First-principles data

We ran r²SCAN+rVV10 on the reaction [C4H9O3P]H* + Ru(EtCp)2 → [C4H9O3P]Ru(EtCp)* + EtCpH (Ru(EtCp)2 = bis(ethylcyclopentadienyl)ruthenium) at a full inhibitor layer of butylphosphonic acid (bound by BuPO3H2 + OH* → PC4H10O3* + H2O; 3.4 per nm²) on amorphous SiO2 with 4.1 OH per 100 Å² of surface (1.45 nm² cell) (remark: not checked against measurements; from a constrained structure, not a true saddle; one patch of a glass that a learned potential made; the slab has a lower form) and found that its transition-state energy (relative to the separated reactants) is 2.08 eV and its activation barrier (from the adsorbed state) is 2.96 eV.